{"compound": "trigonal Mn4Mg2S5Se", "space_group": "P3m1, #156", "method": "revPBE", "hole mass (harmonic mean over directions) [m_e]": 0.582, "largest spin moment on one atom [μB]": 4.227}